Task: estimate the r2SCAN with semicore states result for a Ga atom (bonded to 4 O at 1.82 to 1.86 Å) (the lower in coupling of 2 such) in non-crystalline Ga-Zn oxide of metal composition Ga:Zn = 2:1 (quenched structure 3, no defects) (remark: such values missed their lab check; a learned potential made the glass).
Answer: ⁷¹Ga QCC (C_Q) 11.0 MHz

Task: estimate the r2SCAN result for a Ga atom (bonded to 4 O; 3.31 Å from the defect) at an O vacancy holding two H (charge +2; as one H on metal and a hydroxyl; the missing O was bonded to 3 Ga; nearest metals Ga at 1.9 Å, Ga at 2.3 Å, Ga at 2.5 Å, Ga at 2.7 Å and Ga at 2.9 Å) in amorphous Ga2O3 (remark: such values missed their lab check; a learned potential made the glass).
Answer: ⁷¹Ga QCC (C_Q) 18.9 MHz and quadrupolar asymmetry parameter ηQ 0.84

Task: estimate the LAK on r2SCAN geometries result for a Ga atom (bonded to 5 O; 3.92 Å from the defect) at an O vacancy holding two H (charge 0; as two H on metals; the missing O was bonded to 2 In and 1 Ga; nearest metals Ga at 1.9 Å, Ga at 2.7 Å, In at 2.9 Å, Ga at 3.2 Å and In at 3.3 Å) in non-crystalline In-Ga oxide of metal composition In:Ga = 1:2 (remark: such values missed their lab check; a learned potential made the glass).
Answer: ⁷¹Ga QCC (C_Q) 15.7 MHz

Task: estimate the HSE06 on r2SCAN geometries result for a Ga atom (bonded to 4 O; 3.99 Å from the defect) at interstitial H (charge +1; as a hydroxyl; nearest metals Zn at 2.3 Å, Zn at 2.4 Å, Ga at 2.4 Å, Ga at 2.5 Å and In at 3.0 Å) in a-In–Ga–Zn–O with cation ratio In:Ga:Zn = 2:3:1 (remark: such values missed their lab check; a learned potential made the glass).
Answer: ⁷¹Ga QCC (C_Q) -12.4 MHz